Computed values

1. Σ89 (850)[001] symmetric tilt grain boundary in fcc Ir: LAK + Landauer transport (remark: the same calculation in r2SCAN missed its lab check) ASR (area-specific resistance) 0.531 fΩ m², mean electron reflection probability 51.7 %, Landauer conductance divided by cross-sectional area 0.9737 ×10¹⁵ S/m²
2. the asymmetric 103° grain boundary (2 -1 2)/(1 3 -4) in MnP-type RhSi: r²SCAN + Landauer transport (remark: this method missed its lab check on pure metals' clean boundaries; may not be converged) ASR (area-specific resistance) 5.36 fΩ m², mean electron reflection probability for incidence from the (2 $\bar{1}$ 2) grain 57.9 %, mean electron reflection probability for incidence from the (1 3 $\bar{4}$) grain 68.0 %, Landauer conductance divided by cross-sectional area 0.1175 ×10¹⁵ S/m²
3. all-(111) fcc Ir/rock-salt TiN/fcc Ir junction with 7 atomic planes of Ti-terminated TiN, listed from the bottom up, matched at 16:13:16 surface cells, strained by up to 0.5%, each crystal's close-packed rows turned from the last one's by 14° then 14°, the two leads twinned: LAK + Landauer transport (remark: the same calculation in r2SCAN missed its lab check on sharp joins of pure metals; an idealized interface) ASR (area-specific resistance) 1.85 fΩ m², mean electron reflection probability 77.4 %, Landauer conductance divided by cross-sectional area 0.4182 ×10¹⁵ S/m²
4. Σ13 (31-40)[0001] symmetric tilt grain boundary in hcp Zr: PBEsol + Landauer transport (remark: the same calculation in r2SCAN missed its lab check; may depend on the cell's size) ASR (area-specific resistance) 2.40 fΩ m², mean electron reflection probability 55.2 %, Landauer conductance divided by cross-sectional area 0.2300 ×10¹⁵ S/m²
5. Σ17 (410)[001] symmetric tilt grain boundary in rock-salt ZrN: LDA + Landauer transport (remark: the same calculation in r2SCAN missed its lab check on pure metals' clean boundaries; its magnetic state is unsure) ASR (area-specific resistance) 1.19 fΩ m², mean electron reflection probability 56.2 %, Landauer conductance divided by cross-sectional area 0.4705 ×10¹⁵ S/m²
6. fcc Cu(111) / Zr-terminated P6/mmm Zr4Al3(10-10) junction, listed from the bottom up, matched at 15:3 surface cells, strained by up to 2.5%, each crystal's close-packed rows turned from the last one's by 16°: LAK + Landauer transport (remark: the same calculation in r2SCAN missed its lab check on sharp joins of pure metals; an idealized interface) ASR (area-specific resistance) 2.74 fΩ m², mean electron reflection probability for incidence from the lower Cu 81.0 %, average reflection probability of electrons arriving from the overlying Zr$_4$Al$_3$ 34.8 %, Landauer conductance divided by cross-sectional area 0.2113 ×10¹⁵ S/m²
7. metal-to-metal interface of fcc Rh(111) with an interfacial C dose of 3.6 × 10¹⁴ at/cm², listed from the bottom up, close-packed rows parallel, the two leads aligned: r²SCAN + Landauer transport (remark: this method missed its lab check on sharp joins of pure metals; an idealized interface; it has moments that may be an artifact) ASR (area-specific resistance) 0.124 fΩ m², mean electron reflection probability 21.2 %, Landauer conductance divided by cross-sectional area 1.712 ×10¹⁵ S/m²
8. Al-terminated θ-CuAl2(110) / about 10 Å of melt-quenched TaN / Al-terminated θ-CuAl2(110) junction, the lowest in energy of 3 small samples, listed from the bottom up, close-packed rows parallel: LAK + Landauer transport (remark: the same calculation in r2SCAN missed its lab check on sharp joins of pure metals; a learned potential made the glass) ASR (area-specific resistance) 5.14 fΩ m², mean electron reflection probability 81.8 %, Landauer conductance divided by cross-sectional area 0.1592 ×10¹⁵ S/m²
9. fcc Al(111)/rocksalt TiN(001)/fcc Al(111) heterostructure with a TiN thickness of 4 atomic planes, listed from the bottom up, matched at 12:10:12 surface cells, strained by up to 3.7%, close-packed rows parallel, the two leads aligned: LAK + Landauer transport (remark: the same calculation in r2SCAN missed its lab check on sharp joins of pure metals; an idealized interface) ASR (area-specific resistance) 1.79 fΩ m², mean electron reflection probability 70.5 %, Landauer conductance divided by cross-sectional area 0.3934 ×10¹⁵ S/m²
10. interface between fcc Cu(111) and C49-type ZrSi$_2$(001), listed from the bottom up, matched at 19:4 surface cells, strained by up to 2.4%, each crystal's close-packed rows turned from the last one's by 1°: r²SCAN + Landauer transport (remark: this method missed its lab check on sharp joins of pure metals; an idealized interface; may not be converged) ASR (area-specific resistance) 5.24 fΩ m², mean electron reflection probability for incidence from the lower Cu 87.3 %, average reflection probability of electrons arriving from the overlying ZrSi$_2$ 61.0 %, Landauer conductance divided by cross-sectional area 0.1416 ×10¹⁵ S/m²
11. Mo/S/Mo sandwich with bcc (110) leads and an S coverage of 12.5 atoms/nm², listed from the bottom up, close-packed rows parallel: PBEsol + Landauer transport (remark: the same calculation in r2SCAN missed its lab check on sharp joins of pure metals; an idealized interface) ASR (area-specific resistance) 1.91 fΩ m², mean electron reflection probability 69.6 %, Landauer conductance divided by cross-sectional area 0.3636 ×10¹⁵ S/m²
12. the Σ59 (7-13)[11-2] symmetric tilt grain boundary in fcc Al: r²SCAN + Landauer transport (remark: this method missed its lab check) ASR (area-specific resistance) 0.356 fΩ m², mean electron reflection probability 33.6 %, Landauer conductance divided by cross-sectional area 0.9457 ×10¹⁵ S/m²